DFT results

Within PBEsol, tetragonal Sr2CdMoO6 in I4/m, tetragonal (in the Sr2ZnMoO6 lattice) is found to have a calculated energy band gap of 2.26 eV.

RhGaS in Pmn21 (-2% uniaxial strain along [010]) was studied in HSE06, where its calculated energy band gap equals 0.73 eV.

Within LDA, rhombohedral ordered CdS0.2Se0.6Te0.2 in R3m, rhombohedral (+2.4% strain along [11-20], no Poisson relaxation) is found to have a calculated energy band gap of 0.00 eV.

Within HLE16, InGeO3 in P-31m is found to have a calculated energy band gap of 2.09 eV.